Calculated properties

1. cubic ordered Ga$_{0.25}$Al$_{0.75}$P (P$\bar{4}$3m, #215), Re at the Al position (Re$_{Al}$), ordered alloy: HSE06 distance from the Re atom to its nearest neighbour, P (charge -1) 2.31 Å, displacement of the Re atom from the lattice site (charge -1) 0.06 Å
2. zinc-blende BP (F-43m), Re on B's site: DD-RSH-CAM distance from the Re atom to its nearest neighbour, P (charge +1) 2.17 Å, displacement of the Re atom from the lattice site (charge +1) 0.12 Å, distance from the Re atom to its nearest neighbour, P (charge 0) 2.17 Å, displacement of the Re atom from the lattice site (charge 0) 0.03 Å